Relaxed structures from a DFT study of AlH(CH3)2 adsorbed on Al-terminated RuAl(100) precovered with 1.9 chd per nm²

They can include metastable forms and reference structures, such as a clean host or a free molecule. Learned potentials proposed many of the starting structures, and made any amorphous part.

A slab (Al73C20H31Ru54), relaxed in rev-vdW-DF2 with the first 72 atoms held:
178
Lattice="12.6974 0 0 0 12.6974 0 0 0 30" pbc="T T F"
Al 0 0 6
Al 4.233 0 6
Al 8.465 0 6
Al 2.116 2.116 6
Al 6.349 2.116 6
Al 10.581 2.116 6
Al 0 4.233 6
Al 4.233 4.233 6
Al 8.465 4.233 6
Al 2.116 6.349 6
Al 6.349 6.349 6
Al 10.581 6.349 6
Al 0 8.465 6
Al 4.233 8.465 6
Al 8.465 8.465 6
Al 2.116 10.581 6
Al 6.349 10.581 6
Al 10.581 10.581 6
Ru 2.116 0 7.496
Ru 6.349 0 7.496
Ru 10.581 0 7.496
Ru 0 2.116 7.496
Ru 4.233 2.116 7.496
Ru 8.465 2.116 7.496
Ru 2.116 4.233 7.496
Ru 6.349 4.233 7.496
Ru 10.581 4.233 7.496
Ru 0 6.349 7.496
Ru 4.233 6.349 7.496
Ru 8.465 6.349 7.496
Ru 2.116 8.465 7.496
Ru 6.349 8.465 7.496
Ru 10.581 8.465 7.496
Ru 0 10.581 7.496
Ru 4.233 10.581 7.496
Ru 8.465 10.581 7.496
Al 0 0 8.993
Al 4.233 0 8.993
Al 8.465 0 8.993
Al 2.116 2.116 8.993
Al 6.349 2.116 8.993
Al 10.581 2.116 8.993
Al 0 4.233 8.993
Al 4.233 4.233 8.993
Al 8.465 4.233 8.993
Al 2.116 6.349 8.993
Al 6.349 6.349 8.993
Al 10.581 6.349 8.993
Al 0 8.465 8.993
Al 4.233 8.465 8.993
Al 8.465 8.465 8.993
Al 2.116 10.581 8.993
Al 6.349 10.581 8.993
Al 10.581 10.581 8.993
Ru 2.116 0 10.489
Ru 6.349 0 10.489
Ru 10.581 0 10.489
Ru 0 2.116 10.489
Ru 4.233 2.116 10.489
Ru 8.465 2.116 10.489
Ru 2.116 4.233 10.489
Ru 6.349 4.233 10.489
Ru 10.581 4.233 10.489
Ru 0 6.349 10.489
Ru 4.233 6.349 10.489
Ru 8.465 6.349 10.489
Ru 2.116 8.465 10.489
Ru 6.349 8.465 10.489
Ru 10.581 8.465 10.489
Ru 0 10.581 10.489
Ru 4.233 10.581 10.489
Ru 8.465 10.581 10.489
Al 4.224 8.468 11.947
Al -0.001 0.011 11.976
Al 2.101 2.112 11.964
Al 6.343 2.116 11.965
Al 10.6 2.119 11.963
Al 4.247 4.231 11.957
Al 8.455 4.244 11.976
Al 12.694 4.23 11.975
Al 2.114 6.344 11.957
Al 6.36 6.34 11.972
Al 10.575 6.351 11.97
Al 8.484 8.461 11.989
Al 12.687 8.456 11.969
Al 2.135 10.586 11.963
Al 6.346 10.583 11.971
Al 10.562 10.582 11.959
Al 4.238 12.695 11.965
Al 8.466 12.696 11.977
Ru 10.586 0.022 13.514
Ru 4.227 2.119 13.499
Ru 8.474 2.123 13.458
Ru 2.121 4.229 13.52
Ru 10.554 4.222 13.502
Ru 4.261 6.341 13.501
Ru 2.086 8.473 13.493
Ru 6.359 8.462 13.461
Ru 10.599 8.463 13.536
Ru 0.009 10.581 13.455
Ru 4.252 10.583 13.53
Ru 8.424 10.616 13.531
Ru 2.094 12.684 13.526
Ru 12.684 2.074 13.586
Ru 6.379 4.275 13.582
Ru 8.436 6.318 13.561
Ru 0.004 6.389 13.558
Ru 6.38 12.646 13.557
Al 6.368 2.109 14.716
Al 12.674 4.236 14.74
Al 4.226 8.466 14.706
Al 10.565 10.597 14.705
Al 2.115 2.096 14.779
Al 4.252 4.237 14.771
Al 10.56 6.34 14.764
Al 2.146 6.37 14.751
Al 8.456 8.482 14.844
Al 2.111 10.565 14.845
Al 4.239 12.693 14.753
Al 10.544 2.119 14.87
Al 8.486 0.08 14.999
Al 8.464 4.157 15.04
Al 6.348 6.446 15.021
Al 0.003 8.565 15.03
Al 12.677 12.591 15.006
Al 6.349 10.482 15.052
H 6.552 1.54 16.658
H 4.433 7.985 16.678
H 10.801 11.043 16.701
C 0.381 9.004 17.035
C 8.568 0.726 17.057
C 9.953 2.823 17.124
C 8.761 3.699 17.061
C 6.405 7.06 17.083
C 7.871 9.094 17.102
C 1.553 9.921 17.091
C 6.695 10.01 17.056
C 0.085 11.956 17.077
C 9.839 1.447 17.169
C 7.702 7.725 17.192
C 1.384 11.29 17.176
H 10.747 0.862 17.327
H 10.943 3.264 17.287
H 8.586 7.096 17.347
H 2.553 9.511 17.269
H 8.871 9.504 17.282
H 2.269 11.918 17.335
C 7.343 1.56 17.461
H 9.002 4.675 17.524
C 5.214 7.942 17.492
H 0.671 8.026 17.462
H 6.979 10.979 17.504
C 11.598 11.067 17.5
H 0.107 0.214 17.627
H 6.414 6.097 17.619
H 8.619 12.474 17.614
C 7.614 3.027 17.849
H 6.677 3.603 17.75
H 11.035 8.998 17.833
C 5.568 9.381 17.899
C 11.947 9.619 17.883
H 4.661 10.009 17.874
H 6.806 1.061 18.288
H 4.645 7.455 18.305
H 11.053 11.537 18.337
H 7.879 3.042 18.924
H 12.264 9.623 18.944
H 5.897 9.355 18.957
H 2.679 10.594 20.068
H 5.436 12.372 20.671
H 3.813 9.432 20.75
C 3.193 10.31 21.004
H 2.425 9.982 21.721
Al 4.318 11.779 21.657
H 3.678 0.9 23.326
C 4.12 12.591 23.43
H 5.095 0.042 23.921
H 3.474 12.021 24.113
